Q: What does r2SCAN+rVV10 give for 1,3-dimethylimidazol-2-ylidene adsorbed on TiN(111), with a full layer of O in the places of the next N, and H on one O in three (molecular adsorption, coverage 1.08 nm⁻²) (remark: the search probably missed a loosely bound state; an idealized termination; at best metastable, as a reacted form is lower in r2SCAN+rVV10; a bond of the surface opens)?
A: The shortest bond from adsorbate C to surface O is 1.27 angstrom, the largest change in carbon-nitrogen bond length on adsorption is 0.015 angstrom and the largest change in C–C bond distance upon adsorption is -0.011 angstrom.

Task: estimate the r2SCAN+rVV10 result for 3-hexyne adsorbed on bare monoclinic WO3(001) (molecular adsorption, coverage 0.92 nm⁻²) (remark: the gap nearly closes, so it's sensitive to the cell and method).
Answer: shortest bond from adsorbate C to surface O 1.35 angstrom and largest change in C–C bond distance upon adsorption 0.145 angstrom

Q: What does r2SCAN+rVV10 give for CF3/hydroxylated m-ZrO2(-111), bridging OH density 4.5 nm⁻² (molecular adsorption, coverage 0.75 nm⁻²) (remark: the gap nearly closes, so it's sensitive to the cell and method; a bond of the surface opens)?
A: The shortest bond from adsorbate C to surface O is 1.29 angstrom, the shortest O-H···F hydrogen bond length, from surface H to acceptor F is 2.13 angstrom and the largest change in carbon-fluorine bond length on adsorption is 0.069 angstrom.